Simulation summary

- zirconium silicide ZrSi2 (Cmcm), rearranged defect that replaces one Zr with B: r²SCAN (remark: not checked against measurements) ΔE_f relative to the most stable B site (Zr-rich limit set by E_f = 0 for a native defect) 4.66 eV, ΔE_f relative to the most stable B site (Si-rich limit set by E_f = 0 for a native defect) 0.00 eV, relative formation energy of B (most stable site = 0) at chemical potentials midway between the two limits 2.31 eV
- Al (Fm-3m), boron-vacancy pair (B_i–V_Al): RPBE (remark: not checked against measurements) defect formation energy relative to the lowest-energy B site 0.68 eV